Computed values

r²SCAN+rVV10 predicts that glassy Ge49Ga10Se41 (remark: a learned potential made the glass) has a mass per unit volume of 4.922 g/cm^3, a Young's modulus of elasticity of 43.3 GPa, a mean coordination number of 3.30, an average distance between bonded atoms of 2.484 angstrom and a formation energy per atom (E_form) of -0.140 eV/atom.
HSE predicts that glassy Ge20Sb13Te67 (remark: a learned potential made the glass) has a calculated band gap (tail states excluded) of 1.22 eV.